When Ba₂Pb₂HfZr₃O₁₂ [P4̄m2, tetragonal] is calculated with HSE06 hybrid DFT, the ρ is 7.652 g/cm^3, the average nearest-neighbor distance ⟨dNN⟩ is 2.253 Å, the cell parameter a is 5.892 Å, the lattice parameter c is 8.333 Å, the mean separation ⟨d⟩ between hafnium and its 6 closest neighbors is 2.078 Å and the mean separation ⟨d⟩ between zirconium and its 6 closest neighbors is 2.085 Å.